Tl$_2$H$_4$AsPO$_8$ [C2] by r2SCAN -> ⟨d⟩ from the Tl site to its 8 NNs 2.999 Å
TiTlSe$_2$ [C2/c] by r2SCAN -> ⟨d⟩ from the Tl site to its 8 NNs 3.588 Å